crystal	system	functional	remark	elastic constant C44 [GPa]	elastic constant C55 [GPa]	elastic constant C66 [GPa]
polar Pca2₁ phase of ZrO₂ with 6.25 cat.% Mg and 12.5 cat.% Ta	stress-free, one quasi-random Zr26Ta4Mg2O64 cell, single domain, axis 1 the long one and 3 along the polarization as counted from fluorite	DFT-LDA	not checked against measurements	81	85	122
Na-doped polar orthorhombic Hf₀.₅Zr₀.₅O₂ (Pca2₁) with Na on 6.25% of cation sites and charge-compensating vacancies on 4.69% of O sites	stress-free, one quasi-random Hf15Zr15Na2O61 cell, single domain, axis 1 the long one and 3 along the polarization as counted from fluorite	DFT (r2SCAN)	not checked against measurements	65	60	81
polar Pca2₁ phase of Hf₀.₅Zr₀.₅O₂ with 6.25 cat.% Sr and 12.5 cat.% Nb	stress-free, one quasi-random Hf13Zr13Nb4Sr2O64 cell, single domain, axis 1 the long one and 3 along the polarization as counted from fluorite	DFT-LDA	not checked against measurements	78	79	111
Hf₀.₅Zr₀.₅O₂ (polar orthorhombic, No. 29) doped with Al on 6.25% of cation sites and H on 3.12% of anion sites	stress-free, one quasi-random Hf15Zr15Al2O62H2 cell, single domain, axis 1 the long one and 3 along the polarization as counted from fluorite	DFT (PBEsol)	not checked against measurements	80	72	109
polar Pca2₁ phase of Hf₀.₅Zr₀.₅O₂ with 6.25 cat.% Mg and 12.5 cat.% Nb	stress-free, one quasi-random Hf13Zr13Nb4Mg2O64 cell, single domain, axis 1 the long one and 3 along the polarization as counted from fluorite	r²SCAN+rVV10	not checked against measurements	85	84	122